r²SCAN gives Ca2LaRuO6 in P-1, #2 (temperature: 600 K) a third-order force as a percentage of the second-order force for classical thermal displacements of 22, a percentage contribution of four-phonon processes to the scattering of heat-carrying phonons of 19 and a coherences' conductivity κC as a percentage of total lattice thermal conductivity of 41.
r2SCAN+U predicts that V2Si4O11 in P-1, #2 (temperature: 600 K) has a third-order force as a percentage of the second-order force for classical thermal displacements of 19, a percentage contribution of four-phonon processes to the scattering of heat-carrying phonons of 19 and a coherences' conductivity κC as a percentage of total lattice thermal conductivity of 42.
r2SCAN+rVV10 predicts that KAs4O6Br in P6/mmm, #191 (temperature: 300 K) has a third-order force as a percentage of the second-order force for classical thermal displacements of 15, a percentage contribution of four-phonon processes to the scattering of heat-carrying phonons of 23 and a coherences' conductivity κC as a percentage of total lattice thermal conductivity of 11.
r²SCAN gives half-Heusler NbFeSb (temperature: 300 K) a third-order force as a percentage of the second-order force for classical thermal displacements of 11, a percentage contribution of four-phonon processes to the scattering of heat-carrying phonons of 3 and a coherences' conductivity κC as a percentage of total lattice thermal conductivity of 0.00.
r²SCAN predicts that K2ZnSi2O6 in C2221, #20 (temperature: 600 K) has a third-order force as a percentage of the second-order force for classical thermal displacements of 21, a percentage contribution of four-phonon processes to the scattering of heat-carrying phonons of 30 and a coherences' conductivity κC as a percentage of total lattice thermal conductivity of 53.
r²SCAN gives Ba2GaTaO6 in Fm-3m, #225 (temperature: 300 K) a third-order force as a percentage of the second-order force for classical thermal displacements of 14, a percentage contribution of four-phonon processes to the scattering of heat-carrying phonons of 5 and a coherences' conductivity κC as a percentage of total lattice thermal conductivity of 5.
r²SCAN gives Cd2Si2AsP3 in C2, #5 (temperature: 300 K) a third-order force as a percentage of the second-order force for classical thermal displacements of 17, a percentage contribution of four-phonon processes to the scattering of heat-carrying phonons of 9 and a coherences' conductivity κC as a percentage of total lattice thermal conductivity of 1.
r2SCAN+U gives Mg2TaVO6 in R3, #146 (temperature: 600 K) a third-order force as a percentage of the second-order force for classical thermal displacements of 23, a percentage contribution of four-phonon processes to the scattering of heat-carrying phonons of 7 and a coherences' conductivity κC as a percentage of total lattice thermal conductivity of 24.
r²SCAN predicts that RbCuF3 in I4/mcm (at 300 K) has a third-order force as a percentage of the second-order force for classical thermal displacements of 26, a percentage contribution of four-phonon processes to the scattering of heat-carrying phonons of 15 and a coherences' conductivity κC as a percentage of total lattice thermal conductivity of 11.
r2SCAN+U gives AgCoPO4 in P-1, #2 (temperature: 300 K) a third-order force as a percentage of the second-order force for classical thermal displacements of 15, a percentage contribution of four-phonon processes to the scattering of heat-carrying phonons of 19 and a coherences' conductivity κC as a percentage of total lattice thermal conductivity of 43.
r2SCAN+U gives KLiMn2Si4O12 in C2/m (at 300 K) a third-order force as a percentage of the second-order force for classical thermal displacements of 14, a percentage contribution of four-phonon processes to the scattering of heat-carrying phonons of 23 and a coherences' conductivity κC as a percentage of total lattice thermal conductivity of 14.
r2SCAN+rVV10 gives NaGdSe2 in R-3m, #166 (temperature: 600 K) a third-order force as a percentage of the second-order force for classical thermal displacements of 29, a percentage contribution of four-phonon processes to the scattering of heat-carrying phonons of 19 and a coherences' conductivity κC as a percentage of total lattice thermal conductivity of 8.
r²SCAN predicts that LiAuF6 in R-3, #148 (temperature: 300 K) has a third-order force as a percentage of the second-order force for classical thermal displacements of 16, a percentage contribution of four-phonon processes to the scattering of heat-carrying phonons of 14 and a coherences' conductivity κC as a percentage of total lattice thermal conductivity of 14.
r²SCAN predicts that Ca4SiN4 in P21/c (at 600 K) has a third-order force as a percentage of the second-order force for classical thermal displacements of 21, a percentage contribution of four-phonon processes to the scattering of heat-carrying phonons of 14 and a coherences' conductivity κC as a percentage of total lattice thermal conductivity of 37.
r²SCAN predicts that cubic Hf3N4 in I-43d (at 300 K) has a third-order force as a percentage of the second-order force for classical thermal displacements of 10, a percentage contribution of four-phonon processes to the scattering of heat-carrying phonons of 5 and a coherences' conductivity κC as a percentage of total lattice thermal conductivity of 8.
r²SCAN predicts that ScIn2AlO6 in R3 (at 600 K) has a third-order force as a percentage of the second-order force for classical thermal displacements of 20, a percentage contribution of four-phonon processes to the scattering of heat-carrying phonons of 7 and a coherences' conductivity κC as a percentage of total lattice thermal conductivity of 11.